First-principles data

Task: estimate the r²SCAN+rVV10 result for the reaction SiH4(g) + H* → SiH3* + H2(g) (exchange with a surface group; the molecule's Si atom gives one of its own H atoms to the leaving group, and takes the surface's) at a surface Si atom on H/Si(001)-(2×1) with one subsurface P atom under the active site (2.36 nm² surface cell) (remark: not checked against measurements).
Answer: adsorption energy prior to reaction, negative for binding -0.19 eV, energy of reaction between isolated reactants and isolated products -0.15 eV, reaction energy ΔE, separated reactants → adsorbed products (before desorption) -0.17 eV and E<sub>des</sub> (product) 0.02 eV